Crystal	Symmetry	Case	Functional	Remark	Result
Y2Sc5GaN8	C222	neutral N interstitial, 32-atom cell	HISS	doubtful	calculated largest Eg near the Fermi energy 1.632 eV
Fe3Pt	I4/mmm	(100) surface, 5.5 Å film	DFT-PBEsol	-	average DOS within approximately ±0.2 eV of the Fermi level 1.087 states/eV per atom; near-EF spin polarization -59.88 %; maximum site-projected spin moment 2.981 μB
TaMo2SnS8	P-6m2	neutral Mo vacancy, 36-atom cell	DFT (LDA)	-	average DOS within approximately ±0.4 eV of the Fermi level 0.288 states/eV per atom
TiRh8	-	(110) film, about 11 Å thick ({100} on the underlying cubic axes)	BLYP	-	E_vac − EF 4.59 eV
monoclinic ordered GeSe0.75S0.25	#8	-	r²SCAN+rVV10	-	enthalpy of mixing ΔH_mix from the P3m1 end members GeS and GeSe 3.913 meV per atom
monoclinic Sb2AsS2	#12	Fe_Sb (3-fold site), 1 of 12 replaced	rVV10	doubtful: the average over energy may be far from the value at the Fermi level itself, and can even change the other way	average DOS within approximately ±0.4 eV of the Fermi level 0.164 states/eV per atom; near-EF spin polarization -18.47 %
rhombohedral FeCo3	#166	V_Co^{0} (next to 12 Co), 36-atom simulation cell, Fe-rich chemical potentials	PET-OMat-S (machine-learned potential)	-	energy of formation 1.90 eV
rhombohedral ZnMn3O7	#148	Li_Zn, 1 of 4 replaced	DFT-r2SCAN	not the ground state	energy of substitution 0.58 eV
monoclinic KYSiS4	#4	Hf_Y, 1 of 4 replaced	DFT (LDA)	doubtful: it includes the strain energy of another functional's geometry	energy of substitution 2.54 eV
SrPdF6	R-3	neutral H interstitial, 32-atom cell	WC	-	calculated largest Eg near the Fermi energy 0.716 eV; calculated energy of the lowest unoccupied state relative to the highest occupied state 0.716 eV
rhombohedral Ir3Co4	#160	-	DFT-PBEsol	-	average DOS within approximately ±0.4 eV of the Fermi level 1.234 states/eV per atom; near-EF spin polarization -26.55 %; maximum site-projected spin moment 1.771 μB
orthorhombic Zr2ZnSi	#38	(010)-oriented surface, 9.5 Å thick film	r²SCAN+D3(BJ)	-	E_vac − EF 3.81 eV
orthorhombic Mn2PtNi9	#65	-	SevenNet-l3i5 (machine-learned potential)	-	bulk modulus B 178 GPa
Sc2GaAl2N5	R-3m	Sn substituting for Ga, 1 in 4	PET-OMAD-S (machine-learned potential)	-	energy of substitution 1.43 eV
tetragonal BaAuAl2Ge	#107	-	SOGGA	doubtful: it includes the strain energy of another functional's geometry	formation energy from the elements -0.56 eV atom⁻¹
orthorhombic PdIn2	#70	(010)-oriented surface, 4.9 Å thick film	PET-OMAD-S (machine-learned potential)	-	surface energy γ 0.88 J/m2